Calculations on a (311)-cut slab of Al (about 11 Å thick, with Ti for the outermost Al) with PBE yield a spin polarization around the Fermi energy of 31.32 % and a highest spin magnetic moment among all atomic sites of 0.600 μB.
With PBEsol, we obtain for the trigonal MoAlNb (11-20) surface (#156) (6.8 Å film) an average distance from each atom to its closest neighbor of 2.646 angstrom, a z_max − z_min of the slab's atomic positions of 4.470 angstrom and a shortest nearest-neighbor distance of 2.585 angstrom.
With PBE, we obtain for the neutral tungsten vacancy (V_W) in tetragonal Al6WTi (#123) (32-atom cell) an average outward displacement of the defect's nearest neighbors of -0.014 angstrom and a largest displacement of a host atom of 0.101 angstrom.
With LDA, we obtain for a nanosheet of ordered MoSe0.5S0.5Te (remark: doubtful: it includes the strain energy of another functional's geometry) an E_mix (reference: MoSTe and MoSeTe sheets of the same type) of -2.961 meV atom⁻¹.